DFT results

## Sb substituting for W in amorphous WN, mean over sites
RPBE on r2SCAN geometries results
remark: not checked against measurements; a learned potential made the glass
substitutional formation energy referenced to bulk Sb and bulk W: 2.67 eV

## one Mg atom replacing one Si atom 2.5 Å under the Si-terminated (112) face of WSi2 in its tetragonal form
BEEF-vdW on rescaled rev-vdW-DF2 geometries results
remark: the same calculation in rev-vdW-DF2 missed its lab check on pure metals
substitution energy E_sub (Mg on the Si site, elemental solid reference states): 1.49 eV
segregation energy E_seg with respect to the same type of site at a depth of 4.4 Å (negative if this site is favoured): -0.03 eV

## Zn substituting for Ti in amorphous TiN, mean over sites
PBEsol on r2SCAN geometries results
remark: not checked against measurements; a learned potential made the glass
substitutional formation energy referenced to bulk Zn and bulk Ti: 3.27 eV

## C_Ni in NiSi2(111) (Si-terminated, site depth 0.7 Å), C relaxes off the site
rev-vdW-DF2 results
remark: this method missed its lab check on pure metals
E_sub (C vs. CH4(g) − 2 H2(g), Ni vs. FM solid Ni): 4.77 eV

## oxygen replacing one molybdenum atom 1.2 Å beneath the silicon-terminated (10-11) face of hexagonal MoSi2, O relaxes off the site
BEEF-vdW on rescaled rev-vdW-DF2 geometries results
remark: the same calculation in rev-vdW-DF2 missed its lab check on pure metals
O-for-Mo substitutional energy with μ(O) = E(H2O, gas) − E(H2, gas) and μ(Mo) = E(solid Mo) per atom: 0.97 eV
segregation energy E_seg with respect to the same type of site at a depth of 4.6 Å (negative if this site is favoured): -2.48 eV

## Nb in place of one Al atom in the top plane of the Al/Ir-terminated IrAl(110) surface
BEEF-vdW on rescaled rev-vdW-DF2 geometries results
remark: the same calculation in rev-vdW-DF2 missed its lab check on pure metals
substitution energy E_sub (Nb on the Al site, elemental solid reference states): 0.96 eV
segregation energy E_seg with respect to the same type of site at a depth of 4.4 Å (negative if this site is favoured): -0.68 eV

## Mo substituting for Ni in amorphous Ni50Zr50, mean over sites
PBEsol on r2SCAN geometries results
remark: not checked against measurements; a learned potential made the glass; only 2 sites gave a value
substitutional formation energy referenced to bulk Mo and bulk Ni: 1.41 eV

## Mg in place of one Si atom 4.5 Å below the Si-terminated IrSi(011) surface, axes b < a < c
rev-vdW-DF2 results
remark: this method missed its lab check on pure metals; a whole plane shifted sideways, so it may depend on the slab's size
substitution energy E_sub (Mg on the Si site, elemental solid reference states): 1.52 eV

## Si-substituted Al3Ta(110) (Al-terminated, one Al → Si, site depth 1.1 Å)
r2SCAN+rVV10 on rescaled rev-vdW-DF2 geometries results
remark: the same calculation in rev-vdW-DF2 missed its lab check on pure metals
substitution energy E_sub (Si on the Al site, elemental solid reference states): 0.16 eV
segregation energy E_seg with respect to the same type of site at a depth of 4.0 Å (negative if this site is favoured): -0.02 eV

## W_Nb in NbSi2(10-12) (Si-terminated, site depth 4.1 Å)
rev-vdW-DF2 results
remark: this method missed its lab check on pure metals
substitution energy E_sub (W on the Nb site, elemental solid reference states): 0.75 eV

## Nb in place of one Si atom 4.9 Å below the Ni/Si-terminated NiSi(111) surface, axes b < a < c
rev-vdW-DF2 results
remark: this method missed its lab check on pure metals
substitution energy E_sub (Nb on the Si site, elemental solid reference states): 1.66 eV

## Co/Si-terminated CoSi(100) with one Si atom 0.6 Å below the surface replaced by Ru
r2SCAN+rVV10 on rescaled rev-vdW-DF2 geometries results
remark: the same calculation in rev-vdW-DF2 missed its lab check on pure metals; the slab may have a lower magnetic state; the clean slab may be magnetic
substitution energy E_sub (Ru on the Si site, elemental solid reference states): 2.21 eV

## N-doped Mo(100) (one substitutional dopant, site 3.0 Å below the surface), N relaxes off the site
RPBE on rescaled rev-vdW-DF2 geometries results
remark: the same calculation in rev-vdW-DF2 missed its lab check on pure metals
ΔE_sub (N from NH3(g) − 3/2 H2(g), Mo to Mo(s)): 2.49 eV
segregation energy E_seg with respect to the same type of site at a depth of 4.6 Å (negative if this site is favoured): -0.26 eV

## In in place of one Si atom 0.4 Å below the Si-terminated TaSi2(10-12) surface
r2SCAN+rVV10 on rescaled rev-vdW-DF2 geometries results
remark: the same calculation in rev-vdW-DF2 missed its lab check on pure metals
ΔE_sub (In from InH3(g) − 3/2 H2(g), Si to Si(s)): -1.83 eV
segregation energy E_seg with respect to the same type of site at a depth of 4.2 Å (negative if this site is favoured): -1.76 eV

## In-substituted Al3Ti(110) (Al-terminated, one Al → In, site depth 5.4 Å)
rev-vdW-DF2 results
remark: this method missed its lab check on pure metals
ΔE_sub (In from InH3(g) − 3/2 H2(g), Al to Al(s)): -1.36 eV

## Ru in place of one Ti atom 4.2 Å below the Al-terminated γ-TiAl(110) surface, indices of the four-atom cell
rev-vdW-DF2 results
remark: this method missed its lab check on pure metals
substitution energy E_sub (Ru on the Ti site, elemental solid reference states): 0.04 eV

## TiSi2(111) (Strukturbericht C54, Si termination) with Br on one top-plane Si site, axes a < b < c, Br relaxes off the site
RPBE on rescaled rev-vdW-DF2 geometries results
remark: the same calculation in rev-vdW-DF2 missed its lab check on pure metals; the clean surface is partly reconstructed
ΔE for host + HBr(g) → host with Br replacing one Si + ½ H2(g) + Si(s): -0.86 eV
segregation energy E_seg with respect to the same type of site at a depth of 4.4 Å (negative if this site is favoured): -3.69 eV

## Ge-doped Pd(111) (one substitutional dopant, site 4.5 Å below the surface)
BEEF-vdW on rescaled rev-vdW-DF2 geometries results
remark: the same calculation in rev-vdW-DF2 missed its lab check on pure metals
substitution energy E_sub (Ge on the Pd site, elemental solid reference states): -1.63 eV

## F in place of one Ir atom 4.6 Å below the stepped Ir(211) surface
BEEF-vdW on rescaled rev-vdW-DF2 geometries results
remark: the same calculation in rev-vdW-DF2 missed its lab check on pure metals
ΔE for host + HF(g) → host with F replacing one Ir + ½ H2(g) + Ir(s): 4.34 eV

## one Mg atom in Rh(100) (substitutional site, top surface layer)
BEEF-vdW on rescaled rev-vdW-DF2 geometries results
remark: the same calculation in rev-vdW-DF2 missed its lab check on pure metals
substitution energy E_sub (Mg on the Rh site, elemental solid reference states): -1.46 eV
segregation energy E_seg with respect to the same type of site at a depth of 3.7 Å (negative if this site is favoured): -0.74 eV

## C-substituted RuAl(100) (Al-terminated, one Al → C, site depth 5.8 Å), C relaxes off the site
rev-vdW-DF2 results
remark: this method missed its lab check on pure metals
substitutional incorporation energy (C supplied by gaseous CH4 minus 2 H2, displaced Al going to crystalline Al): 4.81 eV

## Ta in place of one W atom 4.4 Å below the W(110) surface
r2SCAN+rVV10 on rescaled rev-vdW-DF2 geometries results
remark: the same calculation in rev-vdW-DF2 missed its lab check on pure metals
substitution energy E_sub (Ta on the W site, elemental solid reference states): -0.53 eV

## I in place of one Al atom in the top plane of the Al/Ni-terminated NiAl(110) surface, I relaxes off the site
r2SCAN+rVV10 on rescaled rev-vdW-DF2 geometries results
remark: the same calculation in rev-vdW-DF2 missed its lab check on pure metals; metastable, as the impurity lies lower away from the site
ΔE for host + HI(g) → host with I replacing one Al + ½ H2(g) + Al(s): 0.63 eV
segregation energy E_seg with respect to the same type of site at a depth of 4.2 Å (negative if this site is favoured): -4.54 eV

## Ta_Zr in ZrSi2(021) (Si-terminated, site depth 1.1 Å), axes c < a < b
r2SCAN+rVV10 on rescaled rev-vdW-DF2 geometries results
remark: the same calculation in rev-vdW-DF2 missed its lab check on pure metals
substitution energy E_sub (Ta on the Zr site, elemental solid reference states): 0.98 eV
segregation energy E_seg with respect to the same type of site at a depth of 4.6 Å (negative if this site is favoured): -0.13 eV